[PBE0] Rb2Sb2Al2O7 [P-3m1], Cl_O (5-fold site), 1 in 14: computed energy separation between the highest filled and lowest empty states = 2.218 eV, net magnetic moment of the simulation cell (spin only) = 1 Bohr magnetons, highest spin magnetic moment among all atomic sites = 0.497 Bohr magnetons